The lithium–carbon complex (Li_{i}–C_{O}) in β-gallium(III) oxide (charge -1, on the O site with 4 Ga at 1.87 to 2.07 Å, atom: C with 4 Ga at 1.89 to 1.98 Å and 1 Li at 2.21 Å, part of the defect) was studied in HSE06 ΔSCF on r2SCAN geometries (remark: such values missed their lab check), where its C 1s binding energy minus that of interstitial carbon in charge state +4 equals -11.88 eV.